Computed values

Rh7Ni (Fm-3m)
functional: HSE06
N(E) within ~0.4 eV of EF: 0.745 states/eV per atom
spin polarization around the Fermi energy: -10.34 %
highest spin moment of any atom: 1.361 μ_B

YTi2Pd9 (P4/mmm)
functional: r²SCAN
N(E) within ~0.4 eV of EF: 0.269 states/eV per atom

V₂Pt₂SSe₇ (Pm), neutral sulfur-on-selenium antisite defect (site 7 of 7), 24-atom cell, chemical potentials of the pure elements
functional: r2SCAN+D3(BJ)
ΔEf: -0.15 eV

Nb₃V₄Sn₂(112̄0) slab (P3̄m1), 6.7 Å thick film
functional: r2SCAN+SOC
N(E) within ~0.2 eV of EF: 1.037 states/eV per atom

La₄NiPt₅Mn₂Si₈ (Fmm2)
functional: HSE06
magnetization M: 0.41 μ_B/atom

Y₃AgZn₂(110) slab (P4/mmm), 10.0 Å thick film
functional: HISS
remark: doubtful: it includes the strain energy of another functional's geometry
surface energy σ: 1.18 J/m²

BeZnCd₈S₄Te₆ (Pm)
functional: PBEsol
V/N: 28.4 Å^3/atom

PtNi₃Si₄ (P2₁/m), tin incorporated on the silicon sublattice (next to 6 Ni and 2 Si), 1 out of 16
functional: r2SCAN+SOC
N(E) within ~0.4 eV of EF: 0.284 states/eV per atom

MgAgP (F-43m), (110) surface, 8.6 Å film
functional: PBEsol
surface energy σ: 0.78 J/m²

UCuSb₂ (P4/nmm)
functional: PBEsol
N(E) within ~0.4 eV of EF: 1.704 states/eV per atom
spin polarization around the Fermi energy: 78.82 %
highest spin moment of any atom: 2.104 μ_B

IrIn₂O₆ (P4₂/mnm)
functional: PBEsol
remark: doubtful; without LO-TO splitting
highest-frequency Γ mode without LO–TO splitting: 744 cm^-1

Hg₃SeTe₂(010) slab (Imm2), 6.8 Å thick film
functional: HSE06
valence band maximum below the vacuum level: 5.46 eV

FeCoPt₄Ni₆ (Immm)
functional: PBEsol
N(E) within ~0.4 eV of EF: 1.198 states/eV per atom
spin polarization around the Fermi energy: -48.16 %
highest spin moment of any atom: 2.971 μ_B
mixing enthalpy with respect to Immm FePt₅Ni₆ and Immm FeCo₅Ni₆: -14.53 meV/atom

CaLa₅ (P4/mmm)
functional: HSEsol
N(E) within ~0.2 eV of EF: 1.238 states/eV per atom

CuInTe2 (I-42d), Co substituting for Cu, 1 in 8
functional: PBEsol
remark: doubtful
ΔE_sub: 0.92 eV

Cs₂Tl₃Cl₅(100) slab (C2/m), 20.0 Å thick film
functional: HISS
theoretical E_gap: 4.11 eV